Relaxed structures from a DFT study of gaseous Hf(NMe2)3(SMe); name: tris(dimethylamido)(methanethiolato)hafnium

They can include metastable forms and fragments. An ion may have rearranged or come apart. Learned potentials proposed many of the starting structures.

The neutral form of Hf(NMe2)3(SMe) (7 C, 21 H, 1 Hf, 3 N and 1 S atoms, singlet), relaxed in ωB97X-D3(BJ):
33
pbc="F F F"
Hf -0.362 -0.083 0.025
C -1.675 -2.276 1.326
N -0.872 -1.119 1.683
C -0.67 -0.959 3.104
H -1.806 -2.335 0.226
H -2.691 -2.231 1.762
H -1.205 -3.228 1.644
H -0.14 -1.827 3.543
H -1.629 -0.849 3.645
H -0.064 -0.062 3.302
C 1.213 -2.625 -1.096
N 0.745 -1.262 -1.203
C 1.051 -0.644 -2.48
H 0.768 -3.276 -1.874
H 0.948 -3.043 -0.112
H 2.313 -2.689 -1.202
H 2.142 -0.594 -2.667
H 0.585 -1.18 -3.329
H 0.673 0.395 -2.511
C 2.076 1.977 0.112
N 0.751 1.546 0.495
C 0.055 2.495 1.347
H 2.052 2.932 -0.45
H 2.73 2.131 0.992
H 2.553 1.218 -0.529
H -0.954 2.12 1.602
H -0.086 3.475 0.85
H 0.592 2.672 2.299
C -1.759 1.952 -2.183
S -2.45 0.695 -1.057
H -1.519 1.511 -3.161
H -2.511 2.739 -2.334
H -0.855 2.423 -1.769

The cation of Hf(NMe2)3(SMe) (7 C, 21 H, 1 Hf, 3 N and 1 S atoms, charge +1, doublet), relaxed in ωB97X-D3(BJ):
33
pbc="F F F"
Hf -0.636 0.119 0.053
C -1.539 -2.226 1.393
N -0.703 -1.057 1.666
C -0.222 -1.013 3.037
H -1.927 -2.203 0.356
H -2.419 -2.261 2.058
H -0.971 -3.166 1.515
H 0.415 -1.887 3.263
H -1.067 -1.019 3.747
H 0.363 -0.1 3.215
C 0.334 -2.272 -1.864
N 0.782 -1.056 -1.229
C 2.17 -0.731 -1.439
H 0.773 -2.382 -2.87
H -0.762 -2.3 -1.923
H 0.68 -3.131 -1.256
H 2.808 -1.596 -1.185
H 2.332 -0.514 -2.511
H 2.467 0.144 -0.847
C -0.069 3.254 0.115
N 0.251 1.867 0.421
C 1.442 1.717 1.249
H -0.218 3.836 1.041
H 0.741 3.733 -0.463
H -0.997 3.315 -0.471
H 1.647 0.647 1.454
H 1.331 2.218 2.227
H 2.338 2.131 0.751
C -1.805 1.26 -2.381
S -2.69 0.2 -1.188
H -1.817 0.784 -3.37
H -2.293 2.241 -2.443
H -0.742 1.446 -2.12

The anion of Hf(NMe2)3(SMe) (7 C, 21 H, 1 Hf, 3 N and 1 S atoms, charge -1, doublet), relaxed in ωB97X-D3(BJ):
33
pbc="F F F"
Hf -0.106 -0.566 0.551
C 2.684 -0.373 -0.625
N 1.425 -1.056 -0.779
C 1.449 -2.047 -1.822
H 3.517 -1.06 -0.356
H 2.622 0.381 0.181
H 2.993 0.165 -1.551
H 0.469 -2.546 -1.891
H 1.676 -1.603 -2.819
H 2.215 -2.835 -1.646
C -0.045 2.435 -0.411
N -0.49 1.503 0.588
C -1.306 2.126 1.598
H -0.887 2.92 -0.959
H 0.583 1.926 -1.163
H 0.566 3.264 0.018
H -0.76 2.92 2.157
H -2.221 2.602 1.177
H -1.631 1.379 2.343
C -1.927 -0.652 -1.785
N -1.746 -1.325 -0.518
C -2.795 -2.273 -0.266
H -2.886 -0.088 -1.84
H -1.116 0.079 -1.962
H -1.914 -1.356 -2.648
H -2.64 -2.752 0.713
H -2.831 -3.08 -1.036
H -3.805 -1.8 -0.26
C 1.858 0.854 3.007
S 0.824 -0.657 2.88
H 1.842 1.229 4.043
H 1.477 1.646 2.342
H 2.905 0.64 2.739

The neutral form of Hf(NMe2)2(SMe) (5 C, 15 H, 1 Hf, 2 N and 1 S atoms, doublet), relaxed in ωB97X-D3(BJ):
24
pbc="F F F"
Hf -0.551 -0.053 0.39
C 0.064 2.76 -1.025
N -0.741 1.859 -0.231
C -2.009 2.441 0.183
H 0.333 3.674 -0.461
H -0.469 3.08 -1.941
H 0.998 2.269 -1.34
H -2.595 1.717 0.782
H -2.637 2.725 -0.684
H -1.866 3.339 0.813
C 1.397 -2.312 -0.689
N 1.149 -0.968 -0.215
C 2.339 -0.135 -0.187
H 0.459 -2.889 -0.717
H 2.112 -2.853 -0.039
H 1.813 -2.311 -1.715
H 2.772 0.007 -1.197
H 2.1 0.867 0.217
H 3.125 -0.56 0.464
C -1.482 -2.616 1.572
S -2.559 -1.394 0.75
H -1.481 -3.56 1.01
H -0.428 -2.286 1.67
H -1.845 -2.802 2.592

The cation of Hf(NMe2)2(SMe) (5 C, 15 H, 1 Hf, 2 N and 1 S atoms, charge +1, singlet), relaxed in ωB97X-D3(BJ):
24
pbc="F F F"
Hf -0.401 0.02 0.717
C 0.038 2.553 -1.18
N -0.627 1.774 -0.145
C -1.871 2.386 0.336
H 0.32 3.549 -0.799
H -0.63 2.691 -2.046
H 0.945 2.038 -1.525
H -2.343 1.762 1.123
H -2.613 2.487 -0.473
H -1.681 3.379 0.775
C 1.345 -2.224 -0.725
N 1.12 -0.936 -0.085
C 2.29 -0.055 -0.094
H 0.423 -2.822 -0.713
H 2.14 -2.787 -0.206
H 1.648 -2.087 -1.776
H 2.616 0.186 -1.12
H 2.061 0.911 0.407
H 3.135 -0.508 0.45
C -1.518 -2.553 1.478
S -2.411 -1.224 0.598
H -1.483 -3.457 0.855
H -0.463 -2.309 1.734
H -2.039 -2.776 2.418

The anion of Hf(NMe2)2(SMe) (5 C, 15 H, 1 Hf, 2 N and 1 S atoms, charge -1, singlet), relaxed in ωB97X-D3(BJ):
24
pbc="F F F"
Hf -0.817 -0.257 0.185
C -0.478 2.053 -1.786
N -1.272 1.564 -0.682
C -2.367 2.444 -0.366
H 0.01 3.027 -1.552
H -1.084 2.204 -2.705
H 0.317 1.333 -2.043
H -2.955 2.043 0.476
H -3.06 2.578 -1.228
H -2.019 3.457 -0.065
C 1.622 -2.093 -0.276
N 1.173 -0.733 -0.116
C 2.246 0.228 -0.125
H 0.758 -2.78 -0.291
H 2.297 -2.414 0.551
H 2.176 -2.249 -1.227
H 2.795 0.238 -1.095
H 1.851 1.243 0.053
H 2.998 0.031 0.67
C -0.739 -2.406 2.404
S -2.124 -2.112 1.249
H -0.279 -3.384 2.199
H 0.045 -1.629 2.326
H -1.097 -2.386 3.444
